{"compound": "SiMe3(NHSiMe3) adsorbed on bare monoclinic HfO2(001)", "system": "coverage 0.95 per nm², intact", "method": "r2SCAN+rVV10", "remark": "the surface is metastable, as it has a lower form; at best metastable, as a reacted form is lower in r2SCAN+rVV10; a bond of the surface opens", "distortion energy of the surface on adsorption [eV]": 0.32, "E_def(adsorbate) [eV]": 0.25, "interaction energy of the deformed adsorbate and surface [eV]": -2.13, "ΔEc,nl on adsorption (nonlocal dispersion term) [eV]": -0.67}
{"compound": "hexafluorobutadiene adsorbed on bare bixbyite Y2O3(111)", "system": "coverage 0.52 per nm², intact", "method": "r2SCAN+rVV10", "remark": "at best metastable, as a reacted form is lower in r2SCAN+rVV10", "distortion energy of the surface on adsorption [eV]": 1.56, "E_def(adsorbate) [eV]": 4.78, "interaction energy of the deformed adsorbate and surface [eV]": -9.31, "ΔEc,nl on adsorption (nonlocal dispersion term) [eV]": -0.45}
{"compound": "SiHMe3 adsorbed on bare In0.5Ga0.5As(110)", "system": "coverage 0.69 per nm², intact", "method": "r2SCAN+rVV10", "remark": "the alloy is an ordered stand-in", "distortion energy of the surface on adsorption [eV]": 0.03, "E_def(adsorbate) [eV]": 0.05, "interaction energy of the deformed adsorbate and surface [eV]": -0.76, "ΔEc,nl on adsorption (nonlocal dispersion term) [eV]": -0.29}
{"compound": "Ta(NtBu)(NEt2)3 adsorbed on fluorinated rutile TiO2(110), with 5.2 terminal F and 5.2 bridging F per nm²", "system": "coverage 0.65 per nm², intact", "method": "r2SCAN+rVV10", "remark": "the gap nearly closes, so it's sensitive to the cell and method; the surface is metastable, as it has a lower form", "distortion energy of the surface on adsorption [eV]": 0.63, "E_def(adsorbate) [eV]": 1.38, "interaction energy of the deformed adsorbate and surface [eV]": -4.02, "ΔEc,nl on adsorption (nonlocal dispersion term) [eV]": -1.04}
{"compound": "Ti(OiPr)4 adsorbed on bare Al(111)", "system": "coverage 0.69 per nm², intact", "method": "r2SCAN+rVV10", "distortion energy of the surface on adsorption [eV]": 0.38, "E_def(adsorbate) [eV]": 2.23, "interaction energy of the deformed adsorbate and surface [eV]": -4.41, "ΔEc,nl on adsorption (nonlocal dispersion term) [eV]": -0.92}
{"compound": "HNMe2 adsorbed on fluorinated monoclinic ZrO2(001), with 7.5 bridging F per nm²", "system": "coverage 0.93 per nm², intact", "method": "r2SCAN+rVV10", "distortion energy of the surface on adsorption [eV]": 0.27, "E_def(adsorbate) [eV]": 0.04, "interaction energy of the deformed adsorbate and surface [eV]": -2.00, "ΔEc,nl on adsorption (nonlocal dispersion term) [eV]": -0.32}
{"compound": "C2H6 adsorbed on hydroxylated wurtzite ZnO(0001), with 5.6 bridging OH per nm²", "system": "coverage 0.92 per nm², intact", "method": "r2SCAN+rVV10", "remark": "the slab has an unscreened polarization field", "distortion energy of the surface on adsorption [eV]": 0.00, "E_def(adsorbate) [eV]": 0.00, "interaction energy of the deformed adsorbate and surface [eV]": -0.35, "ΔEc,nl on adsorption (nonlocal dispersion term) [eV]": -0.21}
{"compound": "adsorbed NF₃ on an unsupported WSe₂ monolayer", "system": "coverage 0.66 per nm², intact", "method": "r2SCAN+rVV10", "distortion energy of the surface on adsorption [eV]": 0.00, "E_def(adsorbate) [eV]": 0.00, "interaction energy of the deformed adsorbate and surface [eV]": -0.18, "ΔEc,nl on adsorption (nonlocal dispersion term) [eV]": -0.14, "ΔZPE of adsorption [eV]": 0.01, "largest harmonic wavenumber of the adsorbed species [1/cm]": 1034}
{"compound": "BCl₃ on the bare 4H-SiC(11-20) surface", "system": "coverage 0.93 per nm², intact", "method": "r2SCAN+rVV10", "remark": "at best metastable, as a reacted form is lower in r2SCAN+rVV10", "distortion energy of the surface on adsorption [eV]": 0.63, "E_def(adsorbate) [eV]": 2.91, "interaction energy of the deformed adsorbate and surface [eV]": -6.74, "ΔEc,nl on adsorption (nonlocal dispersion term) [eV]": -0.43, "ΔZPE of adsorption [eV]": 0.03, "largest harmonic wavenumber of the adsorbed species [1/cm]": 999}
{"compound": "WCl₅ on GaN(0001) with 75% of top Ga sites capped by OH and 25% by H₂O", "system": "coverage 0.95 per nm², intact", "method": "r2SCAN+rVV10", "remark": "the slab has an unscreened polarization field; the surface is metastable, as it has a lower form; at best metastable, as a reacted form is lower in r2SCAN+rVV10; a bond of the surface opens", "distortion energy of the surface on adsorption [eV]": 3.21, "E_def(adsorbate) [eV]": 1.95, "interaction energy of the deformed adsorbate and surface [eV]": -7.27, "ΔEc,nl on adsorption (nonlocal dispersion term) [eV]": -0.56, "ΔZPE of adsorption [eV]": 0.04, "largest harmonic wavenumber of the adsorbed species [1/cm]": 372}
{"compound": "atomic N adsorbed on α-cristobalite SiO2(101) with 4.9 Si-H per nm²", "system": "coverage 0.61 per nm²", "method": "r2SCAN+rVV10", "remark": "at best metastable, as a reacted form is lower in r2SCAN+rVV10; a bond of the surface opens", "distortion energy of the surface on adsorption [eV]": 3.82, "interaction energy of the deformed adsorbate and surface [eV]": -4.15, "ΔEc,nl on adsorption (nonlocal dispersion term) [eV]": -0.08, "ΔZPE of adsorption [eV]": 0.10, "largest harmonic wavenumber of the adsorbed species [1/cm]": 1045}
{"compound": "WF6 adsorbed on diamond(111), with one H on each top C atom", "system": "coverage 1.14 per nm², intact", "method": "r2SCAN+rVV10", "remark": "the gap nearly closes, so it's sensitive to the cell and method", "distortion energy of the surface on adsorption [eV]": 0.01, "E_def(adsorbate) [eV]": 0.04, "interaction energy of the deformed adsorbate and surface [eV]": -0.50, "ΔEc,nl on adsorption (nonlocal dispersion term) [eV]": -0.22}